DFT results

compound & space group & theory & result & experimental value \\
\hline
SnS & Amm2 & r2SCAN+rVV10 & 589 nm reflectivity 45.90 %; n(589 nm) 4.619; optical extinction coefficient at a wavelength of 589 nm 1.607; n(193 nm) 1.505; optical extinction coefficient at a wavelength of 193 nm 2.103 & SnS (orthorhombic): refractive index 3.6 (single crystal, infrared, extrapolated to zero wavelength, excluding lattice and free-carrier parts, infrared reflection) \\
B27-TiB & - & HSE06 & density of states N(E) averaged over approximately EF ± 0.2 eV 0.336 states/eV per atom & - \\